DFT results

Within r²SCAN, potassium cuprate(III) (KCuO₂) in Cmcm, No. 63 (temp. 600 K) is found to have a frequency at 50% cumulative lattice thermal conductivity for 100 nm grains of 167 cm^-1 and a frequency at 90% cumulative lattice thermal conductivity for 100 nm grains of 371 cm^-1. CoVO4 in Cmcm (at 600 K) was studied in r²SCAN+U, where its frequency at 50% cumulative lattice thermal conductivity for 100 nm grains equals 126 cm^-1 and its frequency at 90% cumulative lattice thermal conductivity for 100 nm grains equals 314 cm^-1. sodium orthoantimonate (Na₃SbO₄) in P2/c, No. 13 (temp. 600 K) was studied in r²SCAN, where its frequency at 50% cumulative lattice thermal conductivity for 100 nm grains equals 75 cm^-1 and its frequency at 90% cumulative lattice thermal conductivity for 100 nm grains equals 493 cm^-1. Cu₂ZnO₄ in I4₁/a, No. 88 (temp. 300 K) was studied in r²SCAN, where its frequency at 50% cumulative lattice thermal conductivity for 100 nm grains equals 83 cm^-1 and its frequency at 90% cumulative lattice thermal conductivity for 100 nm grains equals 236 cm^-1. Within r²SCAN, monoclinic copper niobate in P2₁/c, No. 14 (temp. 600 K) is found to have a frequency at 50% cumulative lattice thermal conductivity for 100 nm grains of 71 cm^-1 and a frequency at 90% cumulative lattice thermal conductivity for 100 nm grains of 306 cm^-1. AgNi₂VS₄ in P4̄2m, No. 111 (temp. 300 K) was studied in r²SCAN, where its frequency at 50% cumulative lattice thermal conductivity for 100 nm grains equals 35 cm^-1 and its frequency at 90% cumulative lattice thermal conductivity for 100 nm grains equals 96 cm^-1. Within r²SCAN+rVV10, GaGeS in R3̄m, No. 166 (temp. 600 K) is found to have a frequency at 50% cumulative lattice thermal conductivity for 100 nm grains of 76 cm^-1 and a frequency at 90% cumulative lattice thermal conductivity for 100 nm grains of 133 cm^-1. Within r²SCAN+U, MgCoSiO₄ in Pnma, No. 62 (temp. 600 K) is found to have a frequency at 50% cumulative lattice thermal conductivity for 100 nm grains of 101 cm^-1 and a frequency at 90% cumulative lattice thermal conductivity for 100 nm grains of 321 cm^-1. Within r²SCAN+U, iron carbonate (FeCO₃) in C2/c, No. 15 (temp. 600 K) is found to have a frequency at 50% cumulative lattice thermal conductivity for 100 nm grains of 117 cm^-1 and a frequency at 90% cumulative lattice thermal conductivity for 100 nm grains of 263 cm^-1. Within r²SCAN+rVV10, MnCr₂Se₆ in C2/m, No. 12 (temp. 300 K) is found to have a frequency at 50% cumulative lattice thermal conductivity for 100 nm grains of 58 cm^-1 and a frequency at 90% cumulative lattice thermal conductivity for 100 nm grains of 106 cm^-1. Within r²SCAN+rVV10, Ba₂Zn₂P₃ in C2/m, No. 12 (temp. 300 K) is found to have a frequency at 50% cumulative lattice thermal conductivity for 100 nm grains of 49 cm^-1 and a frequency at 90% cumulative lattice thermal conductivity for 100 nm grains of 151 cm^-1. strontium metatantalate (SrTa₂O₆) in C2/m, No. 12 (temp. 300 K) was studied in r²SCAN, where its frequency at 50% cumulative lattice thermal conductivity for 100 nm grains equals 80 cm^-1 and its frequency at 90% cumulative lattice thermal conductivity for 100 nm grains equals 355 cm^-1. Within r²SCAN+U, LaCrIrO₆ in P3̄1c, No. 163 (temp. 300 K) is found to have a frequency at 50% cumulative lattice thermal conductivity for 100 nm grains of 71 cm^-1 and a frequency at 90% cumulative lattice thermal conductivity for 100 nm grains of 264 cm^-1. Mg₂ZnO₃ in P3̄m1, No. 164 (temp. 300 K) was studied in r²SCAN, where its frequency at 50% cumulative lattice thermal conductivity for 100 nm grains equals 210 cm^-1 and its frequency at 90% cumulative lattice thermal conductivity for 100 nm grains equals 408 cm^-1. Within r²SCAN+rVV10, Ag₃TaSe₂S₂ in Cmm2, No. 35 (temp. 300 K) is found to have a frequency at 50% cumulative lattice thermal conductivity for 100 nm grains of 23 cm^-1 and a frequency at 90% cumulative lattice thermal conductivity for 100 nm grains of 49 cm^-1. Within r²SCAN+rVV10, Cs3Nb2Cl9 in P63/mmc (at 300 K) is found to have a frequency at 50% cumulative lattice thermal conductivity for 100 nm grains of 30 cm^-1 and a frequency at 90% cumulative lattice thermal conductivity for 100 nm grains of 81 cm^-1. Within r²SCAN, K₂Mg₂Si₂O₇ in P3̄1m, No. 162 (temp. 600 K) is found to have a frequency at 50% cumulative lattice thermal conductivity for 100 nm grains of 134 cm^-1 and a frequency at 90% cumulative lattice thermal conductivity for 100 nm grains of 485 cm^-1. CaGe2O5 in Pbam (at 300 K) was studied in r²SCAN, where its frequency at 50% cumulative lattice thermal conductivity for 100 nm grains equals 100 cm^-1 and its frequency at 90% cumulative lattice thermal conductivity for 100 nm grains equals 274 cm^-1. AgZnGaS₃ in Cm, No. 8 (temp. 300 K) was studied in r²SCAN, where its frequency at 50% cumulative lattice thermal conductivity for 100 nm grains equals 54 cm^-1 and its frequency at 90% cumulative lattice thermal conductivity for 100 nm grains equals 135 cm^-1. Ge2SbSe3 in P21/m (at 600 K) was studied in r²SCAN+rVV10, where its frequency at 50% cumulative lattice thermal conductivity for 100 nm grains equals 42 cm^-1 and its frequency at 90% cumulative lattice thermal conductivity for 100 nm grains equals 96 cm^-1. Within r²SCAN, Cs₂IrTe₃O₁₂ in C2/m, No. 12 (temp. 600 K) is found to have a frequency at 50% cumulative lattice thermal conductivity for 100 nm grains of 80 cm^-1 and a frequency at 90% cumulative lattice thermal conductivity for 100 nm grains of 301 cm^-1. gadolinium thiophosphate (GdPS₄) in I4₁/acd, No. 142 (temp. 600 K) was studied in r²SCAN, where its frequency at 50% cumulative lattice thermal conductivity for 100 nm grains equals 36 cm^-1 and its frequency at 90% cumulative lattice thermal conductivity for 100 nm grains equals 74 cm^-1. Nd₃GaO₆ in Cmc2₁, No. 36 (temp. 300 K) was studied in r²SCAN, where its frequency at 50% cumulative lattice thermal conductivity for 100 nm grains equals 62 cm^-1 and its frequency at 90% cumulative lattice thermal conductivity for 100 nm grains equals 182 cm^-1. Within r²SCAN, Ag2F5 in P-1 (at 300 K) is found to have a frequency at 50% cumulative lattice thermal conductivity for 100 nm grains of 45 cm^-1 and a frequency at 90% cumulative lattice thermal conductivity for 100 nm grains of 448 cm^-1. V₄Co₅Sb₅ in I4̄, No. 82 (temp. 300 K) was studied in r²SCAN, where its frequency at 50% cumulative lattice thermal conductivity for 100 nm grains equals 73 cm^-1 and its frequency at 90% cumulative lattice thermal conductivity for 100 nm grains equals 155 cm^-1. Within r²SCAN, barylite-1O (BaBe₂Si₂O₇) (temp. 600 K) is found to have a frequency at 50% cumulative lattice thermal conductivity for 100 nm grains of 159 cm^-1 and a frequency at 90% cumulative lattice thermal conductivity for 100 nm grains of 556 cm^-1. Within r²SCAN+rVV10, HfGeS₄ in Cmc2₁, No. 36 (temp. 600 K) is found to have a frequency at 50% cumulative lattice thermal conductivity for 100 nm grains of 66 cm^-1 and a frequency at 90% cumulative lattice thermal conductivity for 100 nm grains of 150 cm^-1. Within r²SCAN+U, pyrochlore manganese pyroantimonate (temp. 300 K) is found to have a frequency at 50% cumulative lattice thermal conductivity for 100 nm grains of 67 cm^-1 and a frequency at 90% cumulative lattice thermal conductivity for 100 nm grains of 434 cm^-1. Within r²SCAN, Zn3BeSe4 in I-42m (at 600 K) is found to have a frequency at 50% cumulative lattice thermal conductivity for 100 nm grains of 57 cm^-1 and a frequency at 90% cumulative lattice thermal conductivity for 100 nm grains of 120 cm^-1. Within r²SCAN, Al₅As₂PSe₃ in Pmm2, No. 25 (temp. 300 K) is found to have a frequency at 50% cumulative lattice thermal conductivity for 100 nm grains of 83 cm^-1 and a frequency at 90% cumulative lattice thermal conductivity for 100 nm grains of 152 cm^-1. Within r²SCAN, Lu2GeO5 in P21/c (at 300 K) is found to have a frequency at 50% cumulative lattice thermal conductivity for 100 nm grains of 56 cm^-1 and a frequency at 90% cumulative lattice thermal conductivity for 100 nm grains of 178 cm^-1. Within r²SCAN, distrontium germanide (Sr₂Ge) in Fm3̄m, No. 225 (temp. 300 K) is found to have a frequency at 50% cumulative lattice thermal conductivity for 100 nm grains of 64 cm^-1 and a frequency at 90% cumulative lattice thermal conductivity for 100 nm grains of 104 cm^-1.